Calculated properties

ScRh5Ga4 (space group P4/mmm) / DFT-r2SCAN / electron occupation of the 3d subshell per scandium atom: 1.8 / Sc 3d-band center vs. E<sub>F</sub> (occupied states): -3.08 eV / electron occupation of the 4d subshell per rhodium atom: 8.4 / Rh 4d-band center vs. E<sub>F</sub> (occupied states): -3.19 eV / electron occupation of the 4s subshell per gallium atom: 1.0 / Ga 4s-band center vs. E<sub>F</sub> (occupied states): -8.13 eV